Calculated properties

hydroxylated (-111) facet of m-HfO<sub>2</sub> bearing 2.3 terminal and 2.3 bridging OH groups plus 2.3 adsorbed H<sub>2</sub>O per nm², surface Hf atom (bonded to 6 O, and to O of the adsorbate; 1.9 Å below the adsorbate-free surface's top heavy atom) beside intact adsorbed HCOOH, coverage 0.76 per nm² / r²SCAN on r²SCAN+rVV10 geometries (remark: at best metastable, as a reacted form is lower) / Bader charge on Hf in the ground state: 2.69 e / Q<sub>Bader</sub> of Hf (final state, incl. core-hole charge): 2.84 e